DSH gives C7H6P2 [No. 4] a calculated band gap of 4.2 eV.
r2SCAN predicts that InGa4N2As3 [No. 160] has a calculated band gap of 0.0 eV.
r2SCAN predicts that orthorhombic silicon disulfide ([001] axis strained uniaxially by -1%) has a calculated band gap of 3.3 eV.
HSE12s predicts that MoCo3B2 [No. 191] (at the lattice parameters of NbCo3B2) has a calculated band gap of 0.0 eV.
rev-vdW-DF2 predicts that Ta4IrCu3 [No. 47] has a calculated band gap of 0.0 eV.
BEEF-vdW gives AuCuIn2Pb4 [No. 156] a calculated band gap of 0.0 eV.
r2SCANh predicts that LuBiC3N6 [No. 146] (-1% (0001) biaxial strain) has a calculated band gap of 3.8 eV.
PBEsol gives ScBiO2 [No. 166] (at the lattice parameters of LuBiO2) a calculated band gap of 0.0 eV.
HSE06@PBE gives ordered Cs0.5Rb0.5H [No. 123] (+2.4% biaxial strain parallel to (110), zero out-of-plane strain) a calculated band gap of 3.4 eV.
HSE06 gives Nb2Cr3Mo4 [No. 164] a calculated band gap of 0.0 eV.
DD-RSH-CAM predicts that C16H4F6P2S2 [No. 2] has a calculated band gap of 3.2 eV.
PBEsol predicts that BaCaPb [No. 62] (-1.5% (100) biaxial strain) has a calculated band gap of 0.2 eV.
HSE06 gives Hg3Zn3S2Se4 [No. 8] a calculated band gap of 1.1 eV.
DD-PBE0 gives BaPbIn4O8 [No. 6] a calculated band gap of 4.0 eV.
HISS gives Kr [Fm-3m] (at 8 GPa) a calculated band gap of 9.9 eV. When Kr (solid, Fm-3m) at ambient pressure is measured, the band gap is 11.7 eV (from Wannier series limit, n=2 and 3 lines, optical exciton series).
HISS gives Sc2Mg3Ge [Pm] a calculated band gap of 0.0 eV.
r2SCAN gives sodium pyrosilicate [No. 13] (-1% (001) biaxial strain) a calculated band gap of 4.0 eV.
M06-2X predicts that ZrSeTe [No. 24] ([010] axis strained by +1%, remaining dimensions unchanged) has a calculated band gap of 3.8 eV.
GW (G0W0 from HSE06) gives ZrMoWO8 [No. 8] a calculated band gap of 5.0 eV.
PBEsol predicts that Au6Ag5 [No. 71] (at the lattice parameters of Au6Cu5) has a calculated band gap of 0.0 eV.
MGGAC gives Ba2UMnS6 [Fm-3m] a calculated band gap of 0.0 eV.
HSE06+D3(BJ) predicts that C13H6Te12 [No. 2] (remark: doubtful) has a calculated band gap of 0.2 eV.
GW (G0W0 from HSE06) gives TlNbF8 [Amm2] a calculated band gap of 4.7 eV.
HSEsol predicts that K2In2S3Te [C2] has a calculated band gap of 2.7 eV.
HSE06 predicts that Cu4ScInAl2S4Se4 [No. 5] has a calculated band gap of 2.1 eV.
HSEsol predicts that Pb2ScBiO6 [No. 148] has a calculated band gap of 2.8 eV.
HSE06+D3(BJ) predicts that C6H8As8S8 [No. 12] (at 3 GPa) has a calculated band gap of 0.0 eV.
HSE06 predicts that Ga4Al3NP6 [R3m] has a calculated band gap of 1.2 eV.
HSE06 gives TaPt7 [Fm-3m] a calculated band gap of 0.0 eV.
LDA predicts that CdScAu [No. 189] has a calculated band gap of 0.0 eV.
HSE12s predicts that Cu3AgCd2Si2Se4Te4 [No. 5] (at the lattice parameters of Cu3AgCd2Si2S4Te4) has a calculated band gap of 1.3 eV.
r2SCAN gives Mg2GdAg [No. 139] (at 1.5 GPa) a calculated band gap of 0.0 eV.